Calculations on Ca3GeO (Pnma, orthorhombic) with a fit to the RPA's screening (on r²SCAN's bands) yield an inverse range of the dielectric screening of 1.21 Å⁻¹.
Calculations on scandium aluminum nitride (ScAl3N4) (Amm2, orthorhombic) with hybrid DFT (HSE06) yield a theoretical band gap of 4.12 eV.
Calculations on potassium platinum telluride (KPt2Te3) (R-3m, rhombohedral) with r²SCAN+rVV10 yield a heat of formation of -0.64 eV/atom.
Calculations on the (001) surface plane of manganese aluminum silicide (MnAlSi) (C2/c, monoclinic) (no spin) with DFT (r2SCAN) yield a vacuum work function of 4.35 eV.
Calculations on the (0001) surface plane of calcium magnesium copper phosphide (CaMgCu2P2) (P-3m1, trigonal) with r²SCAN+rVV10 yield a surface formation energy of 1.13 J/m2.
With hybrid DFT (HSE06), we obtain for calcium scandium oxide (Ca9Sc2O12) (C2/m, monoclinic) a volume per atom of 13.5 Å³/atom.
With DFT (r2SCAN), we obtain for calcium scandium oxide (Ca3Sc4O9) (C2/m, monoclinic) a bulk modulus K of 153 GPa.
Calculations on lanthanum gold nitride (LaAuN2) (P2/m, monoclinic) with DFT (r2SCAN) yield a net magnetic moment μ of 0.00 μB per atom.
Calculations on Ag12Cd5AlSn5MoTe12Se12 (C2, monoclinic) with r²SCAN+rVV10 yield a largest atomic magnetic moment of 1.84 μ_B and a volume magnetization μ0M of 0.02 T.
Calculations on SrSiN2 (I-42d, tetragonal) with DFT (r2SCAN) yield an Eb (hydrogenic donor) of 114.02 meV, an orbit radius of a donor electron in the hydrogenic model of 4.6 angstrom and a static relative permittivity εr screening a point charge of 14.2.
With DFT (r2SCAN), we obtain for KHf4N5 (R-3m) a shear modulus of elasticity of 107 GPa and an E of 267 GPa.
With RPBE, we obtain for ThPd5Cd2 intermetallic (I4/mmm, tetragonal) (remark: −0.46 eV and −0.49 eV on other faces) a DFT (RPBE) adsorption energy for H* of -0.04 eV.
Calculations on holmium nickel germanide (Ho3Ni6Ge2) (Im-3m, cubic) (compare: mixture) with LDA against the same mixture yield a LDA decomposition energy (compound minus competing-phase mixture) of 4 meV atom⁻¹.
Calculations on the (10-1) surface of NaAgSc2O4 (P2/m) with r²SCAN+rVV10 (remark: from the mean of two faces 0.7 eV apart) yield an EA (semi-local DFT) of 1.83 eV and a semilocal ionisation potential IP = E_vac − EV of 4.44 eV.
Calculations on cobalt dioxide (I41/amd, tetragonal) with r²SCAN+U yield a theoretical smallest valence-to-conduction band separation at the same k-point of 1.46 eV.
With DFT (r2SCAN), we obtain for the (11-20) surface plane of Sr4Ga6O12(O2) (R3m, rhombohedral) a surface formation energy of 1.03 J/m2.
With DFT (r2SCAN), we obtain for the (110) surface of Cd14TiTe16 (P-42m) a surface formation energy of 0.31 J/m2.
With r²SCAN+rVV10, we obtain for Bi2SbTe3 (P-3m1) a volume per atom of 34.2 Å³/atom.
With r²SCAN, harmonic, we obtain for barium indium oxide (Ba3In2O6) (R-3c, rhombohedral) a frequency of the lowest-lying optic mode at the Brillouin-zone centre (r²SCAN, imaginary taken as negative) of 78 1/cm, a highest optical phonon frequency at the Gamma point calculated with r2SCAN without LO/TO splitting of 556 1/cm, an ω_min at cell-doubling q-points (r2SCAN, negative if imaginary) of 53 1/cm, a largest-magnitude imaginary frequency in the r2SCAN phonon spectrum (shown as negative, 0 if none) of 0 1/cm, a highest phonon frequency calculated with r2SCAN of 566 1/cm and a phonon DOS centroid (r2SCAN) of 240 1/cm.
Calculations on calcium hafnium titanium oxide (Ca2HfTiO6) (P21/c, monoclinic) with r²SCAN+U yield a bulk modulus K of 179 GPa.
Calculations on PtRuTe4 (P21/c) with r²SCAN+rVV10 yield a ρ of 9.68 g/cc, an energy above the convex hull of competing phases of 109 meV atom⁻¹, an E_coh per atom of 4.12 eV/atom and a DOS(EF) of 0.68 per eV per atom.
With DFT (r2SCAN), we obtain for MgPdSe (F-43m) a heat of formation of -0.72 eV/atom.
Calculations on the (100) surface plane of lanthanum samarium iridium oxide (La16SmIr15O48) (P-1, triclinic) with DFT (r2SCAN) (remark: may be polar) yield a surface formation energy of 1.50 J/m2.
With DFT (r2SCAN), we obtain for the (10-10) surface of BeWO4 (P3121) (remark: perhaps lowered by a distortion) a surface formation energy of 0.62 J/m2.
Calculations on the (031) surface plane of barium indium arsenide (Ba3In2As4) (Pnnm, orthorhombic) with learned potential, on a structure that it relaxed and DFT didn't yield an O adsorption energy from a machine-learned potential (geometry optimized with that potential, not DFT) of -0.33 eV, a S adsorption energy from a machine-learned potential (geometry optimized with that potential, not DFT) of -1.24 eV and a ΔE_O* − ΔE_S* (ML potential, geometry relaxed by the same potential and not by DFT) of 0.90 eV.
With HSEsol, we obtain for Ti2GeO6 (I41/amd, tetragonal) a theoretical band gap of 3.85 eV.
Calculations on BeB2O4 (P1, triclinic) with DFT (r2SCAN) yield a volume per atom of 7.1 Å³/atom.
Calculations on LuMgCu (P-62m) with DFT (r2SCAN) yield a ρ of 7.26 g/cc, an energy above the convex hull of competing phases of 15 meV atom⁻¹, an E_coh per atom of 3.50 eV/atom and a DOS(EF) of 0.74 per eV per atom.
Calculations on NaBe2Ge3P7 (Pmmn, orthorhombic) with DFT (r2SCAN) yield a ρ of 3.15 g/cc, an energy above the convex hull of competing phases of 52 meV atom⁻¹ and an E_coh per atom of 3.66 eV/atom.
With r²SCAN+rVV10, we obtain for ScHf3P2S4 (R-3m) a bulk modulus K of 51 GPa.
With DFT (r2SCAN), we obtain for the (130) surface plane of lanthanum scandium oxide (LaSc3O5) (Cmcm, orthorhombic) a surface formation energy of 0.99 J/m2.
Calculations on La2NiO3F2 (Cccm) with r²SCAN+U yield a net magnetic moment μ of 0.00 μB per atom.